Formula  Space group  System  Method  Result
PdIn2  I4/mcm  +1.6% biaxial strain in the (100) plane  MACE-MPA-0 (machine-learned potential)  volume 21 Å^3/atom
ScZr3Al2  P-4m2  -  PBEsol  ρλ product along [001] 24.87 10⁻¹⁶ Ω m²
ordered Hf0.5Zr0.5Ni  Amm2  -  HSE06  density of states N(E) averaged over approximately EF ± 0.2 eV 0.434 states/eV per atom; average vF 4.117 10⁵ m/s
Hf2VN3  Immm  -  HSE06  computed VBM–CBM gap 0.0 eV
ordered Ga0.375Al0.625Sb  R3m  -  r2SCAN  crystal density 4.678 g/cm^3; average nearest-neighbor distance 2.664 Å; a 4.358 Å; c 85.34 Å; mean Sb-site bond distance (CN = 4) 2.668 Å
CaIrCoSi2  I-4m2  -  PET-OMat-S (machine-learned potential)  c44 81.27 GPa; νH 0.236; longitudinal sound velocity vl (polycrystalline) 5.716 km s⁻¹; polycrystalline shear wave velocity 3.361 km s⁻¹; elastic Debye temperature θD 439.5 K
CaPt3B  P4mm  -  PBEsol  density of states N(E) averaged over approximately EF ± 0.2 eV 0.330 states/eV per atom; VRH shear modulus G 36.56 GPa; Young's modulus (Voigt–Reuss–Hill average) 102.7 GPa; c11 249.9 GPa; c12 143.7 GPa; c13 144.3 GPa
Ir2CoNi  C2/m  -  HSE06  computed VBM–CBM gap 0.0 eV
LaPd4Zn  F-43m  -  r2SCAN  volume 18 Å^3/atom
ScCo3Al2  P4/mmm  -  PBEsol  enthalpy of formation -0.5 eV/atom
Cu2Ga2STe3  C2  -  PBEsol  enthalpy of formation -0.3 eV/atom
cubic calcium metasilicate perovskite  Pm-3m  +4.5% biaxial strain in the (110) plane  rigid-ion Morse (force field)  strain-induced change in total energy 56.27 meV/atom; mean biaxial stress (tension positive) 19.29 GPa